DD-RSH-CAM run on RbClF6 [R-3m] finished: calculated lowest direct bandgap = 7.411 eV
r2SCAN meta-GGA run on InGa2Sc3N6 [Amm2, no. 38], +2% isotropic strain within the (001) plane finished: mean atomic volume = 13.1 Å3/atom
MACE-MPA-0 (machine-learned potential) run on Cu3Ag6In2 [C2/m, no. 12], lattice fixed to that of Au3Ag6In2 finished: Hill-averaged shear modulus GH = 12.01 GPa, modulus of elasticity (Hill average) = 33.30 GPa, VRH Poisson's ratio = 0.387, polycrystalline longitudinal elastic wave velocity vl = 2.742 km s⁻¹, transverse acoustic velocity vT in polycrystalline form = 1.179 km s⁻¹, θD^el = 149.6 K
PET-OMat-S (machine-learned potential) run on Sc3Ni2Cd [P4/mmm] finished: mean atomic volume = 18.0 Å3/atom